Calculated properties

- tetragonal K₅LiO₂Po (P4/mmm): PET-MAD-S 1.6 (machine-learned potential) (remark: without LO-TO splitting) highest optical phonon frequency at Γ 807 1/cm
- rhombohedral Ba₂Au (R3̄m): HSE06 mean density of states in a window of roughly ±0.2 eV centred on E_F 0.834 states/eV per atom, mean Fermi velocity ⟨v_F⟩ 4.206 10⁵ m/s